Computed values

formula & symmetry & case & functional & workfunction [eV] \\
\hline
Ga1 Ir2 Si1 Sr1 & No. 129 & (103) surface plane & r²SCAN & 3.8 \\
Sn1 Ta1 Ti2 & No. 63 & (010) surface plane & r²SCAN & 4.6 \\
cubic perovskite SrNbO3 & - & (110) surface plane & r²SCAN & 2.9 \\
As1 Rh1 Ti1 & No. 62 & (210) surface plane & r²SCAN & 4.4 \\
Hf1 Si1 W1 & No. 62 & (210) surface plane & r²SCAN & 4.5 \\
V2CP MAX phase & No. 194 & (10-12) surface plane & r²SCAN & 3.6 \\
Fe2 W1 & No. 139 & (105) surface plane & r²SCAN & 4.4 \\
TiIn & P4/mmm & (110) surface & r²SCAN & 4.1 \\